Simulation summary

Calculations on a defect pair of zinc replacing aluminum and zinc replacing aluminum in 2H-aluminium nitride (charge +1, spin 3/2, about Cs symmetry, nucleus: Al with 4 N at 1.87 to 1.91 Å, 1.91 Å from the atom with the most spin, mean of 2 alike, the higher in isotropic coupling's size of 2 such) with DD-PBE0 on HSE06 geometries (remark: the isotropic part lacks core polarization) yield an a_iso(²⁷Al) of -8.13 MHz and an axial part b of the aluminum-27 hyperfine interaction (A∥ = A_iso + 2b) of 0.42 MHz.

Calculations on bismuth replacing aluminum in sapphire (aluminium oxide) (charge -1, spin 1/2, about C3 symmetry, nucleus: Al with 6 O at 1.85 to 2.00 Å, 4.65 Å from the atom with the most spin, mean of 3 alike) with DD-PBE0 on HSE06 geometries (remark: the isotropic part lacks core polarization) yield an a_iso(²⁷Al) of 6.91 MHz and an axial part b of the aluminum-27 hyperfine interaction (A∥ = A_iso + 2b) of 0.60 MHz.